r2SCAN+rVV10 gives bis(cyclopentadienyl)dihydridomolybdenum adsorbed on hydroxylated m-ZrO2(-111) with 4.5 bridging OH/nm² (1.33 nm² cell) (remark: includes a rearrangement of the surface) a shortest distance from the molecule's H to the surface's Zr of 2.31 Å and a net Bader charge of the adsorbed molecule of 0.05 e.